DFT results

| compound | system | theory | remark | result |
|---|---|---|---|---|
| bare anatase TiO2(101) | ordered monolayer of the amine C10H6F17N (R-NH2 → RNH2*, R = 1H,1H,2H,2H-perfluorodecyl), 2.07 molecules per nm², 2 per cell | optB88-vdW on rev-vdW-DF2 geometries | this kind of calculation missed its lab check; such changes were mostly too negative | Φ_coated − Φ_uncoated (step in E_vac at zero band bending) -1.22 eV |
| bare TiN(100) | ordered monolayer of the amine C8H19N (R-NH2 → RNH2*, R = octyl), 3.2 molecules per nm², 2 per cell | r2SCAN+rVV10 on rev-vdW-DF2 geometries | this kind of calculation missed its lab check; such changes were mostly too negative | ΔWF upon coating -1.40 eV |
| (111) face of bare copper | ordered monolayer of the carboxylic acid C13H23F3O2 (R-COOH → RCOO* + ½ H2, R = 12,12,12-trifluorododecyl), packing density 4.55 molecules/nm², 1 per supercell | optB88-vdW on rev-vdW-DF2 geometries | this kind of calculation missed its lab check; such changes were mostly too negative; noisy by about 0.05 eV | ΔWF upon coating 0.36 eV |
| (110) face of bare tungsten | ordered monolayer of the amine C8H19N (R-NH2 → RNH2*, R = octyl), packing density 4.72 molecules/nm², 1 per supercell | r2SCAN+rVV10 on rev-vdW-DF2 geometries | this kind of calculation missed its lab check; such changes were mostly too negative | ΔWF upon coating -3.06 eV |
| bare Mo(110) | ordered monolayer of the carboxylic acid C19H38O2 (R-COOH → RCOO* + ½ H2, R = octadecyl), 4.77 molecules per nm², 1 per cell | r2SCAN+rVV10 on rev-vdW-DF2 geometries | this kind of calculation missed its lab check; such changes were mostly too negative; a carboxylate has bent over, and binds through its carbon too | ΔWF upon coating -0.92 eV |
| bare (111) surface of Cu2O | ordered monolayer of the carboxylic acid C9H18O2 (R-COOH → RCOO* + H*, R = octyl, H* on a surface anion), packing density 3.23 molecules/nm², 1 per supercell | r2SCAN+rVV10 on rev-vdW-DF2 geometries | this kind of calculation missed its lab check; such changes were mostly too negative; a non-stoichiometric surface may be more stable; protons moved, so the layer isn't quite the equation's product; includes a rearrangement of the surface | Φ_coated − Φ_uncoated (step in E_vac at zero band bending) -1.47 eV |
| (0001) face of bare cobalt | ordered monolayer of the phosphonic acid C12H27O3P (R-PO(OH)2 → RPO3* + H2, R = dodecyl), packing density 3.17 molecules/nm², 1 per supercell | r2SCAN+rVV10 on rev-vdW-DF2 geometries | this kind of calculation missed its lab check; such changes were mostly too negative | ΔWF upon coating -1.09 eV |
| bare monoclinic HfO2(-111) substrate | ordered monolayer of the sulfonic acid C18H38O3S (R-SO3H → RSO3* + H*, R = octadecyl, H* on a surface anion), packing density 4.58 molecules/nm², 2 per supercell | optB88-vdW on rev-vdW-DF2 geometries | this kind of calculation missed its lab check; such changes were mostly too negative | Φ_coated − Φ_uncoated (step in E_vac at zero band bending) -0.69 eV |
| (0001) face of bare ruthenium | ordered monolayer of the thiol C8H18S (R-SH → RS* + ½ H2, R = octyl), packing density 4.54 molecules/nm², 2 per supercell | rev-vdW-DF2 | this kind of calculation missed its lab check; such changes were mostly too negative | ΔWF upon coating -1.64 eV |
| bare monoclinic ZrO2(-111) substrate | ordered monolayer of the phosphonic acid C11H25O3P (R-PO(OH)2 → RPO3H* + H*, R = undecyl, H* on a surface anion), packing density 4.51 molecules/nm², 2 per supercell | BEEF-vdW on rev-vdW-DF2 geometries | this kind of calculation missed its lab check; such changes were mostly too negative; a proton has passed between the heads, so the equation gives their average form | Φ_coated − Φ_uncoated (step in E_vac at zero band bending) -0.72 eV |
| clean α-Al2O3(0001) surface | ordered monolayer of the thiol C8H18S (R-SH → RS* + H*, R = octyl, H* on a surface anion), packing density 3.41 molecules/nm², 2 per supercell | optB88-vdW on rev-vdW-DF2 geometries | this kind of calculation missed its lab check; such changes were mostly too negative | Φ_coated − Φ_uncoated (step in E_vac at zero band bending) 1.00 eV |
| α-quartz SiO2(0001) surface with a geminal silanol density of 9.7 nm⁻² | ordered monolayer of the silanetriol C11H26O4Si (O-H* + R-Si(OH)3 → O-Si(OH)2R* + H2O, R = 11-hydroxyundecyl), packing density 3.25 molecules/nm², 2 per supercell | rev-vdW-DF2 | this kind of calculation missed its lab check; such changes were mostly too negative; the silanes aren't cross-linked; includes a rearrangement of the surface | Φ_coated − Φ_uncoated (step in E_vac at zero band bending) -0.45 eV |
| bare wurtzite ZnO(10-10) | ordered monolayer of the thiol C10H5F17S (R-SH → RS* + H*, R = 1H,1H,2H,2H-perfluorodecyl, H* on a surface anion), packing density 1.99 molecules/nm², 1 per supercell | BEEF-vdW on rev-vdW-DF2 geometries | this kind of calculation missed its lab check; such changes were mostly too negative | Φ_coated − Φ_uncoated (step in E_vac at zero band bending) -0.27 eV |
| (111) face of bare silver | ordered monolayer of the carboxylic acid C9H18O2 (R-COOH → RCOO* + ½ H2, R = octyl), packing density 3.97 molecules/nm², 2 per supercell | optB88-vdW on rev-vdW-DF2 geometries | this kind of calculation missed its lab check; such changes were mostly too negative; noisy by about 0.05 eV | ΔWF upon coating -0.20 eV |
| H–Si(111) (one H on each surface Si) | ordered monolayer of the alkene C13H26 (Si-H* + R-CH=CH2 → Si-CH2CH2R*, R = undecyl), packing density 3.91 molecules/nm², 2 per supercell | BEEF-vdW on rev-vdW-DF2 geometries | this kind of calculation missed its lab check; such changes were mostly too negative | Φ_coated − Φ_uncoated (step in E_vac at zero band bending) -0.66 eV |
| Ge(100)-(2×1), with one H on each dimer atom | ordered monolayer of the alkene C12H7F17 (Ge-H* + R-CH=CH2 → Ge-CH2CH2R*, R = 1H,1H,2H,2H-perfluorodecyl), 3.13 molecules per nm², 2 per cell | BEEF-vdW on rev-vdW-DF2 geometries | this kind of calculation missed its lab check; such changes were mostly too negative | Φ_coated − Φ_uncoated (step in E_vac at zero band bending) 0.49 eV |